We ran HSE on Gd$_2$Hf$_2$O$_7$ in Fd-3m, No. 227 and found that its calculated lowest direct bandgap is 5.05 eV, its crystal density is 8.89 g/cc and its formation energy ΔE$_{cp}$ relative to the most competing phases is 1 meV/atom.